Simulation summary

- rhombohedral GeSi7 (space group #146): GGA-PBEsol a-axis lattice constant 9.394 Å, cell length c 5.743 Å
- rock-salt ZrN (space group Fm-3m): GGA-PBE a-axis lattice constant 4.584 Å, mass density 7.257 g/cm3, average nearest-neighbor distance 2.292 Å, minimum interatomic distance 2.292 Å [experiment: a = 4.577 Å (fcc), density = 7.09 g/cm³ (cubic, 298 K)]
- trigonal WMoS2Se2 (space group #164): r2SCAN+D3(BJ) a-axis lattice constant 3.233 Å, cell length c 25.41 Å
- Ga2AlAs3 (space group Imm2), Si substituting for As (next to 2 Al and 2 Ga), 6.67% Si: GGA-PBE a-axis lattice constant 4.067 Å, b-axis lattice constant 12.20 Å, cell length c 5.765 Å, average distance from the dopant site to its 4 nearest neighbors 2.433 Å, ΔV/V (per-atom volumes) -0.066 %